Computed values

Formula & Space group & Theory & Result \\
\hline
Y3(BO3)S3 & P-1 & DFT-r2SCAN & calculated least direct gap 1.97 eV \\
Ca3Cu6Zn2 & Im-3m & DFT-r2SCAN & states at the Fermi level per eV per atom of its element (Ca 3d) 0.51; states at the Fermi level per eV per atom of its element (Cu 3d) 0.086; states at the Fermi level per eV per atom of its element (Zn 3d) 0.009 \\
CuGaLa$_3$ & P2$_1$/m, no. 11 & DFT-r2SCAN & nearest neighbours (La–Cu) 3.03 Å; nearest neighbours (La–Ga) 3.14 Å \\
Ag$_2$BaRbTe$_4$ & I4mm, no. 107 & r²SCAN+rVV10 & absorption of a small sphere in water (400 to 700 nm) 19 μm²/μm³; absorption of a small sphere in water (700 to 1350 nm) 12 μm²/μm³ \\